DFT results

Calculations on S$_{O}$ in monoclinic ZrO$_{2}$ (charge -1, spin 1/2, on the O site with 3 Zr at a mean 2.09 Å, about C1 symmetry, nucleus: Zr with 7 O at 2.06 to 2.30 Å, 5.63 Å from the atom with the most spin) with HSE06 (remark: hardly checked against measurements for such a metal; much of the isotropic part may be the PAW potential's error; the isotropic part is numerically unsure by about 3 MHz; the orbital term is left out, and may be large; the isotropic part lacks core polarization) yield an isotropic component of the ⁹¹Zr hyperfine tensor of -5.06 MHz.